First-principles data

When an O atom (bonded to 4 In at 2.08 to 2.38 Å) in amorphous In2O3 (defect-free, quenched sample 5) is calculated with HSE06 on r2SCAN geometries (remark: such values missed their lab check; a learned potential made the glass), the ¹⁷O QCC (C_Q) is 1.94 MHz.
When the reaction O-H* + O-AlMe(OiPr)* → (O)2Al(OiPr)* + CH4 (later ligand exchange; following O-H* + AlMe2(OiPr) → O-AlMe(OiPr)* + CH4; the grafted Al is bonded to two O of the surface) on OH-covered a-InGaZnO4 with 6.9 OH nm⁻² (1.16 nm² slab cell) is calculated with r2SCAN+rVV10 (remark: one patch of a glass that a learned potential made; the ligand first passes to the surface, so it's no direct exchange), the change in activation barrier due to zero-point energy is -0.03 eV.
When the reaction O(surface) + 2 HBr(g) → 2 Br(surface) + H2O(g) on initially clean m-HfO2(-111) after O → 2 Br exchange at 6.9 O sites per nm² (lateral cell area of 1.31 nm²) is calculated with rev-vdW-DF2//r2SCAN+rVV10 (remark: not checked against measurements; a rebuilt layer, which a real surface needn't reach), the average reaction energy from zero to this coverage is -0.54 eV and the mean energy change of the reaction on going from 5.3 nm⁻² to this coverage is 0.28 eV.
We ran PBEsol on r2SCAN geometries on Sn migration by the vacancy mechanism in MoP (P-6m2) (on P's site, paired with a vacancy of P) (remark: the same calculation in r2SCAN missed its lab check) and found that its activation energy of diffusion at a fixed vacancy concentration is 2.09 eV.
When an O atom (neighbours Ga at 1.80 Å (which has 4 O), Ga at 1.88 Å (4 O), Zn at 1.95 Å (5 O)) in amorphous gallium zinc oxide with an atomic Ga:Zn ratio of 1:1 (undefected host, quenched structure no. 4) is calculated with DFT (r2SCAN) (remark: not checked against measurements; a learned potential made the glass), the initial-state O 1s core-level shift (CLS) from the mean O binding energy in the defect-free film is -0.05 eV.
We ran RPBE//r2SCAN+rVV10 on the etch step *GaCl2 + *N + HF(g) + H2O(g) → *GaCl2-F + *N-H + H2O(g), where F is shared with Ga (HF splitting its H-F bond over GaCl2 and N, with H2O as the proton's relay) on GaN(0001) with three Cl for every four top Ga atoms (lateral cell area of 1.05 nm²) (remark: not checked against measurements; other bonds change too; the polar slab has an unscreened field; the product isn't quite the equation's) and found that its ΔE_rxn (separated reactants → separated products) is 1.20 eV, its reaction energy from the separated reactants to the adsorbed products, before desorption is 1.05 eV and its reaction energy of the product desorption step is 0.16 eV.
We ran PBE0-D3(BJ)/SMD//B3LYP-D4 on the aqueous cleavage of the Zn-O bond of Zn(OH)(H2O)2-OZn(OH)(H2O)2 (a cluster model of an oxide of In, Ga, Zn or Sn, such as IGZO or ITO) by HF with H3O⁺ (with 3 extra waters treated explicitly, 1 mol L⁻¹ preassembled etchant, metal first coordinates the incoming group) (remark: this method missed its lab check; includes the metal's uptake of water; the metal may hold too few waters; forms with a further bridge, which can be much lower, were left out) and found that its G_rel of the reactant complex (RC) at 25 °C, with the infinitely separated reactants set to zero is -89.0 kJ/mol, its G(TS1) − G(separated reactants) for Zn–F formation at 25 °C is -78.2 kJ/mol and its ΔG of TS2 vs. separated reactants (Zn–O cleavage, 25 °C) is -60.4 kJ/mol.
We ran HISS on an O vacancy near the o-Hf0.5Zr0.5O2(100)/a-Al2O3 interface (depth in a-Al2O3 = 0.7 Å, relative to interface 1) (remark: one site in one model; the same calculation in HSE06 missed its lab check) and found that its Fermi energy, from the orthorhombic Hf0.5Zr0.5O2 VBM, at which charge states +1 and 0 are equally stable is 5.52 eV.
When the NiSi(111) surface reaction SiH3N(C(CH3)(NCH(CH3)2))(CH(CH3)2) → iPr-amd + SiH3 (Ni/Si termination, all species adsorbed) (iPr-amd: N,N'-diisopropylacetamidinate) is calculated with harmonic transition-state theory on optB88-vdW//rev-vdW-DF2 (remark: the same calculation in rev-vdW-DF2 missed its lab check on barriers; a lower, chelated state may have been missed), the log10 k_f(200 °C) in s⁻¹ is 4.7, the log10 k_f(300 °C) in s⁻¹ is 6.1 and the log10 k_f(400 °C) in s⁻¹ is 7.0.
When a Zn atom (bonded to 4 O and 1 H; to 4 O without the defect; 1.81 Å from the defect) at interstitial H (charge -1; as H on metal; nearest metals In at 1.8 Å, Zn at 1.8 Å, Zn at 2.8 Å, Zn at 2.9 Å and Zn at 3.0 Å) in amorphous In-Zn oxide (In:Zn = 1:5) is calculated with HSE06 on r2SCAN geometries (remark: such values missed their lab check; a learned potential made the glass; usually not the lowest form at this charge; the sign means little, as η is near 1), the ⁶⁷Zn NQCC (C_Q) is -23.5 MHz.
When (V_N + F) near the interface of polar-oriented GaN with overlying Si3N4 (1.5 Å deep in a-Si3N4 on Ga-face GaN (0001), interface 1) is calculated with hybrid DFT (HSE06) (remark: one site in one model; the defect moves or rebonds away from this site), the net spin moment, q = +2 is 0.00 μ_B, the length of the shortest bond formed by the F atom, with Si, charge state +2 is 1.594 Å and the intrinsic atomic orbital charge, F atom, q = +2 is -0.47 e.
We ran PBEsol ΔSCF on r2SCAN+rVV10 geometries on a surface Si atom (bonded to Cl and 3 Si, and to C of the adsorbate; 1.8 Å below the adsorbate-free surface's top heavy atom) beside intact adsorbed CH2 on Cl-covered Si(100)-p(2×1) with all dimers doubly occupied (one Cl per dimer Si) (at a coverage of 0.85/nm²) (remark: at best metastable, as a reacted form is lower) and found that its Si 2p3/2 core ionization energy (relative to the vacuum level of the surface with no adsorbate, calibrated using one experimental peak) is 105.62 eV and its Si 2p3/2 BE shift from the substrate signal is 0.61 eV.
When an ordered monolayer of the thiol C12H26S (R-SH → RS* + ½ H2, R = dodecyl) on clean β-Mo2N(001) slab (grafting density 3.69 molecules/nm², 2 per simulation cell) is calculated with r2SCAN+rVV10 on rev-vdW-DF2 geometries (remark: not checked against measurements; r2SCAN+rVV10's magnetism here may be an artefact), the bare-substrate work function is 3.80 eV.
When O2(ad) → 2 O(ad) on the Me-amd-precovered Ru(0001) surface, 3.1 Me-amd per nm² (1.59 nm² cell, Me-amd: N,N'-dimethylacetamidinate) is calculated with r2SCAN+rVV10//rev-vdW-DF2 (remark: the same calculation in rev-vdW-DF2 missed its lab check on clean surfaces' barriers), the reaction barrier measured from the adsorbed reactant is 0.13 eV and the reverse reaction barrier with respect to separately adsorbed products is 3.82 eV.
When an O atom (bonded to 3 In and 1 Zn; 3.97 Å from the defect) at an O vacancy with one H 3.6 Å away (charge -1; as H on metal; the missing O was bonded to 1 In and 3 Zn; the metals nearest to the vacant site are In at 2.0 Å, Zn at 2.1 Å, In at 2.4 Å, In at 2.6 Å and Zn at 3.1 Å) in amorphous indium zinc oxide with an atomic In:Zn ratio of 1:1 is calculated with HSE06 on r2SCAN geometries (remark: such values missed their lab check; a learned potential made the glass; it may ionize in a larger cell; metals trap two of the electrons, and in HSE06 such forms are almost never as stable as charge +1), the ¹⁷O QCC (C_Q) is -2.48 MHz.
When a C atom (in C4H10N; bonded to 3 H and C; one of 2 alike) of the adsorbed product of the step SiH2(NEt2)2 → SiH2(NEt2)* + NEt2* on clean TiN(100) (at a coverage of 0.86/nm²) is calculated with RPBE ΔSCF on r2SCAN+rVV10 geometries (remark: its lab check passed, but had no case like this; the program warned about the relaxation's electronic state; the product may have lower forms; the hole is probably overscreened in this small cell), the C 1s binding energy (referenced to the Fermi level, calibrated to one measured line) is 285.72 eV.